Calculated properties

crystal	symmetry	case	method	remark	result
VCr₈	I4/mmm, #139	-	PBEsol	-	minimum optical phonon frequency ω_min at the Γ point (imaginary modes negative) 187.1 cm⁻¹
CuHgInTe3	Cm	neutral Cu-on-Te antisite (next to 1 Cu, 1 Hg and 2 In), 36-atom cell, from the pure elements	rev-vdW-DF2	doubtful: it includes the strain energy of another functional's geometry	energy of formation 2.02 eV
WMnFeAl	F4̄3m, #216	-	r²SCAN	without LO-TO splitting	highest optical phonon frequency at Γ 364 cm⁻¹
Ru₃Rh₂Co₇	P3m1, #156	substitutional platinum on the rhodium site (site 2 of 2), 25% Pt	PBEsol	doubtful: differences from other cells or methods may come from unequal k-meshes, smearings or other settings	total spin magnetic moment of the cell 21.37 μB
TaMn	Pm3̄m, #221	(110) facet, 12.8 Å film	optPBE-vdW	-	density of states N(E) averaged over approximately EF ± 0.2 eV 0.800 states/eV per atom
La₂AlSi	P2₁/m, #11	-	PET-MAD-S 1.6 (machine-learned potential)	without LO-TO splitting	highest optical phonon frequency at Γ 275 cm⁻¹
CuIrS2	C2/m	(100) surface, 5.8 Å film	LDA	doubtful: the cells may differ in a second way, such as a distortion that only some of them made, so their differences needn't come from the stated change	E_vac − E_VBM 4.50 eV
TaRu₃	P6₃/mmc, #194	-	SOGGA	-	density of states N(E) averaged over approximately EF ± 0.4 eV 1.126 states/eV per atom
U2Ir2Sn	P4/mbm	(100) surface, 3.8 Å film	LDA	doubtful: it includes the strain energy of another functional's geometry	specific surface energy 2.01 J m⁻²
HfTi₃Ge₂Si₆	C2, #5	substitutional aluminum on the germanium site (10-fold site), 1 in 6	r2SCAN+SOC	doubtful: it includes the strain energy of another functional's geometry	substitution energy E_sub 0.05 eV
CaPd₂Zn₂	P4/mbm, #127	substitutional silver on the palladium site, 1 in 12	PBEsol	-	density of states N(E) averaged over approximately EF ± 0.4 eV 0.351 states/eV per atom
Y6NiSiGe	P-6	-	HSE06	-	calculated band gap 0.00 eV
CaYSn₂	P4/mmm, #123	substitutional germanium on the tin site, 1 in 16	HSE06	-	density of states N(E) averaged over approximately EF ± 0.4 eV 0.483 states/eV per atom
Ti (titanium)	P6/mmm, #191	substitutional manganese dopant (11-fold site), 1 in 36	r2SCAN+rVV10	-	density of states N(E) averaged over approximately EF ± 0.4 eV 1.046 states/eV per atom
InAl₃P₂As₂	P3m1, #156	neutral arsenic vacancy defect (next to 3 Al and 1 In), 72-atom cell	r2SCAN+D4	doubtful: the moment doesn't fit the electron count, so bands are partly filled on this k-mesh	total spin magnetic moment of the cell 0.750 μB; maximum spin magnetic moment on a single atom 0.076 μB
MgTiAu₄	P4/mmm, #123	(110) facet, 9.6 Å film	MS1	doubtful: it includes the strain energy of another functional's geometry	specific surface energy 1.12 J m⁻²